Task: estimate the PBEsol ΔSCF on r²SCAN+rVV10 geometries result for a C atom (in C8H21N2Si; bonded to N and 3 C; one of 2 alike) of reacted SiH2(NHtBu)2 (split into C8H21N2Si (on O) and H (on Mo)) on Mo(110)-(2×1)-O (θ = 1/2, 3-fold hollow sites) (coverage 0.55 per nm²) (remark: its lab check passed, but had no case like this; other products may be lower).
Answer: C 1s BE (vs. E_F, one-point calibration to experiment) 286.40 eV

Task: estimate the PBEsol result for an isolated Ru adatom on Ir(111) covered with 0.25 ML of Cl (remark: the same calculation in r2SCAN+rVV10 missed its lab check on metal adatoms; the added element's arrangement is assumed; one such structure, met by chance).
Answer: E_ads relative to the isolated atom, incorporated or surface-restructured configuration -6.804 eV

Q: What does rev-vdW-DF2 on r²SCAN+rVV10 geometries give for one H2 molecule in La2Si2O7 in the amorphous state (at one cell's bottleneck, in a ring of 2 La, 3 Si and 5 O atoms, centred 1.76 Å from the nearest atom of the undisturbed glass, closest contact H to O 1.96 Å) (remark: not checked against measurements; a learned potential made the glass; a structure isn't fully relaxed; the top is approximate, as no saddle converged)?
A: The permeation barrier (highest point on the lowest-barrier path through the glass, relative to the free gas) is 1.06 eV and the migration energy E_m (deepest site to the peak of the lowest-barrier path across the glass) is 0.91 eV.

Q: What does RPBE at r²SCAN's lattice give for Hf on Al's site next to interstitial O in α-Al2O3 (R-3c) (charge +2, C1 symmetry)?
A: The O–O bond length at the defect is 1.396 angstrom.

Q: What does HSE06-D3(BJ)//r²SCAN+rVV10 with a CCSD(T) cluster correction give for the reaction Si-H* + AlH3(NMe3) → Si-AlH2(NMe3)* + H2 (ligand exchange on a hydrogen-ended surface) on H/Si(100)-(2×1) with one H at each end of every dimer (1.18 nm² cell) (remark: not checked against measurements)?
A: The ΔE_ads of the pre-reaction complex (negative when bound) is -0.49 eV, the reaction energy from separated reactants to separated products is -0.59 eV and the reaction energy ΔE_r before product desorption, referenced to the separated reactants is -0.51 eV.

Q: What does r2SCAN give for chlorine on the carbon sublattice at the C core of a basal 30° Shockley partial in SiC (#186) (4H polytype, Burgers vector 1/3⟨1-100⟩, line along ⟨11-20⟩, glide plane (0001), core structure: glide set, with its core atoms paired along the line, one defect per 12.3 Å of line)?
A: The distance between chlorine and its closest atom in the bulk, charge +3 is 2.28 angstrom and the net charge on the chlorine atom from Löwdin population analysis, for the bulk defect with total charge +3 is 0.12 e.

Task: estimate the LAK on r²SCAN geometries result for an O atom (bonded to 1 In and 2 Ga; to 1 In, 2 Ga and 1 Zn without the defect; 2.37 Å from the defect) at an O vacancy (charge +2; the missing O was bonded to 1 In and 2 Ga; nearest metals Ga at 2.0 Å, In at 2.0 Å, Ga at 3.0 Å, Ga at 3.1 Å and Ga at 3.5 Å) in a-InGaZnO (In:Ga:Zn = 2:3:1) (remark: such values missed their lab check; a learned potential made the glass; the sign means little, as η is near 1).
Answer: ¹⁷O quadrupolar coupling constant C_Q 4.68 MHz

Task: estimate the HSE06-D3(BJ)//r²SCAN+rVV10 result for the reaction O-V(NEtMe)3* + H2O → O-V(NEtMe)2(OH)* + HNEtMe (co-reactant's ligand exchange; following O-H* + V(NEtMe)4 → O-V(NEtMe)3* + HNEtMe; the grafted V is bonded to one O of the surface) on α-cristobalite SiO2(101) with 4.9 Q3 silanols (single Si-OH) per nm² (1.63 nm² cell) (remark: not checked against measurements).
Answer: adsorption energy of the reactant before it reacts (negative values mean binding) -0.65 eV, reaction energy from separated reactants to separated products -0.12 eV, E_rxn at the most stable site found (separated products vs. separated reactants) -0.39 eV, energy of the adsorbed products relative to the separated reactants, before desorption -0.67 eV and desorption energy of the gas-phase product 0.54 eV